Compound; Method; Valence offset (film less substrate) [eV]; Conduction offset (film less substrate) [eV]
orthorhombic CaSnO₃(010) with a tetragonal BaWO₄(001) overlayer; r2SCAN+rVV10 with HSE06 band edges; -1.13; 0.874
SiO₂(101) (P4₁2₁2) with a trigonal SrMg₂N₂(0001) overlayer, fit 2; r2SCAN+rVV10 with HSE06 band edges; 3.35; -1.26